First-principles data

At the DFT (r2SCAN) level, CeMgTcN$_3$ in P2$_1$/m shows a Tc–N nearest-neighbor distance of 2.04 angstrom, a Mg–N nearest-neighbor distance of 2.11 angstrom and a Ce–N nearest-neighbor distance of 2.35 angstrom.
At the DFT (r2SCAN) level, Bi$_2$O$_3$ (bismuth(III) oxide) in P2$_1$/c shows a number of 6s electrons per bismuth atom in filled states of 1.7, a centre of gravity of the occupied Bi 6s states with respect to the top of the valence band of -8.41 eV, a number of 6p electrons per bismuth atom in filled states of 1.4, a centre of gravity of the occupied Bi 6p states with respect to the top of the valence band of -3.47 eV, a number of 2p electrons per oxygen atom in filled states of 5.0 and a centre of gravity of the occupied O 2p states with respect to the top of the valence band of -2.51 eV.
According to DFT (r2SCAN), YNi$_2$Pt$_3$ in P6/mmm has an average interband dielectric loss factor ε″ over the 800–2500 nm band of 53.
At the DFT (r2SCAN) level, ZrTiPd$_4$ in Cmcm shows an absolute value of eQV_zz/h at the titanium nucleus of 11.7 MHz and a highest nuclear quadrupole resonance frequency of titanium of 2.48 MHz.
At the DFT (r2SCAN) level, Rh$_2$Ge in Pnma shows an elastic stiffness C11 of 247 GPa, an elastic stiffness C12 of 173 GPa, an elastic stiffness C13 of 187 GPa, an elastic stiffness C22 of 341 GPa, an elastic stiffness C23 of 195 GPa and an elastic stiffness C33 of 336 GPa.
At the DFT (r2SCAN) level, Ir$_2$(SO$_4$)$_3$ (iridium(III) sulfate) in R$\bar{3}$ shows a number of 5d electrons per iridium atom in filled states of 7.1, a centre of gravity of the occupied Ir 5d states with respect to the top of the valence band of -2.08 eV, a number of 3p electrons per sulfur atom in filled states of 1.2, a centre of gravity of the occupied S 3p states with respect to the top of the valence band of -8.28 eV, a number of 2p electrons per oxygen atom in filled states of 4.8 and a centre of gravity of the occupied O 2p states with respect to the top of the valence band of -5.12 eV.
According to DFT (r2SCAN), La2AgSi3 in Imm2 (remark: metallic, and in good metals electrons carry most of the heat) has a B/G ratio of 1.62, a longitudinal acoustic velocity of 5.21 km s⁻¹, a shear wave velocity of 3.03 km s⁻¹, an average speed of sound of 3.36 km s⁻¹, a Debye temperature of 354 K and a minimal lattice thermal conductivity (k$_{min}$) of 0.79 W/m-K.
According to DFT (r2SCAN), Sr$_2$Ir$_3$PtGa$_4$ in P$\bar{4}$m2 has an average Bader volume of Sr of 17.2 Å3, an average Bader volume of Ir of 25.5 Å3, an average Bader volume of Pt of 22.9 Å3 and an average Bader volume of Ga of 14.2 Å3.
At the r2SCAN+rVV10 level, CsTlAl$_2$Cl$_8$ in R$\bar{3}$ shows a V$_{zz}$ at the Al nucleus of -0.142 ×10²¹ V/m², an asymmetry parameter of the electric field gradient at Al of 0.00, an absolute value of eQV_zz/h at the aluminum nucleus of 0.503 MHz and a highest nuclear quadrupole resonance frequency of aluminum of 0.151 MHz.
According to DFT (r2SCAN), V$_2$B in Fddd has a mean Bader effective charge Q$_B$ of V of 0.71 e and a mean Bader effective charge Q$_B$ of B of -1.43 e.
According to hybrid DFT (HSE06), NiRh$_2$Te$_4$ in Fd$\bar{3}$m has a calculated band gap E$_g$ of 0.0 eV.
According to DFT (r2SCAN), Y$_3$Mg$_3$PdSi$_2$ in P$\bar{6}$2m has an average Bader volume of Y of 17.2 Å3, an average Bader volume of Mg of 7.3 Å3, an average Bader volume of Pd of 45.9 Å3 and an average Bader volume of Si of 37.1 Å3.